Simulation summary

Zr2TaGe2 (space group P4/mbm), (100) surface, 3.5 Å film | HSE06 | computed band gap 0.00 eV
BaInP (space group Pnma), (100) surface, 7.6 Å film | r²SCAN | work function 3.23 eV